gaseous C2F2⁻, doublet, anion of: difluoroacetylene by ωB97X-D3(BJ) => Hirshfeld charge per F atom -0.17 e, Hirshfeld charge per C atom -0.33 e, Hirshfeld spin population on each F atom 0.07, Hirshfeld spin population on each C atom 0.43